{"formula": "Cu2GeTe3", "sg": "Cc", "case": "Bi substituting for Ge, 1 in 6", "xc": "DFT-r2SCAN", "a-axis lattice constant [Å]": 7.354, "cell parameter along the b axis [Å]": 12.71, "length of lattice vector c [Å]": 7.456, "mean dopant–neighbour distance over the 4 closest atoms [Å]": 2.983, "ΔV_atom/V_atom [%]": 1.987}
{"formula": "ScInN₂", "sg": "Pmc2₁, orthorhombic", "case": "V_Sc⁰ defect, 32-site supercell", "xc": "DFT-r2SCAN", "mean outward NN displacement Δr around the defect [Å]": 0.350, "maximum change in position of a host atom [Å]": 0.632}